## alpha-cristobalite GeO2 in P41212, (001) surface, 7.2 Å film
DFT-r2SCAN results
electron affinity (EA): 5.58 eV

## monoclinic Ga2S3 in Cc, (010) surface, 6.3 Å film
PBE0@PBE results
electron affinity (EA): 3.69 eV

## S5 Te1 W3, sheet
HSE06@PBE results
remark: doubtful
electron affinity (EA): 2.95 eV

## SnO2 in P3121, (10-10) surface, 10.6 Å film
RPBE results
electron affinity (EA): 5.99 eV
experimental value: SnO2 (P42/mnm): electron affinity 4.9 eV